DFT results

Calculations on the (010) surface of Bi3SbS6 (space group P21/m) with DFT-r2SCAN yield an adsorption energy of whole H2 in r2SCAN of -0.05 eV. With DFT-r2SCAN, we obtain for Pt15HfSe16 (space group Fmm2) a formation energy of -0.41 eV per atom. With DFT-r2SCAN, we obtain for Ba12V4O19 (space group C2/m, #12) a density of 5.71 g/cm³, an energy above competing phases of 16 meV/atom, a cohesive energy of 5.65 eV/atom and a states at Fermi level of 0.28 per eV per atom. With DFT-r2SCAN, we obtain for NaBeAs (space group P63/mmc) an energy of the cheapest swap of two unlike atoms of 3.30 eV. Calculations on a neutral vacancy on the silver sublattice (VAg) in Ag2GeTe2S (space group Cmc21, #36) with r²SCAN+rVV10 yield a change of the net moment by a vacancy of 0.00 μB. With DFT-r2SCAN, we obtain for the (001) surface of CaScO2Cl (space group C2/m) a surface energy of 0.40 J/m². Calculations on the (0001) surface plane of Bi2InS4 (space group R-3m, #166) with RPBE yield an adsorption energy of CO by RPBE of -0.01 eV, an adsorption energy of COOH by RPBE of 0.28 eV and an adsorption energy of CO less that of COOH by RPBE of -0.29 eV. Calculations on Zr4GaN2 (space group Cmcm, #63) (compare: mixture) with RPBE against the same mixture relaxed again yield an energy in RPBE above the mixture of its competing phases of 28 meV per atom.